Calculated properties

compound	space group	system	method	IP [eV]	lab value
scandium indium nitride (Sc2InN3)	#71	(0 0 1) surface, slab thickness = 14.4 Å	LDA	4.06	-
ordered Cd0.5Zn0.5Se(11-20) surface	#156	slab thickness = 8.3 Å	PBEsol	5.83	-
Cs2BrCl	R-3m	(11-20) surface, 7.5 Å film	LAK	5.58	-
B1 PbS(1 1 0) surface	-	slab thickness = 8.3 Å	PBE	4.53	PbS (Fm-3m): ionisation energy = 5 eV (photoemission threshold)
wurtzite CdTe(10-10) surface	-	slab thickness = 8.1 Å	r2SCAN+rVV10	5.60	CdTe (F-43m): ionisation energy = 5.72 eV
wurtzite Si0.5Ge0.5(11-20) surface	-	H-terminated 11.9 Å slab	r²SCAN	4.67	-
ordered Sc0.5In0.5N(11-20) surface	#166	slab thickness = 8.2 Å	r2SCAN+D3(BJ)	4.01	-
monoclinic NaOH(0 1 0) surface	-	slab thickness = 5.1 Å	PBE+D3	4.01	-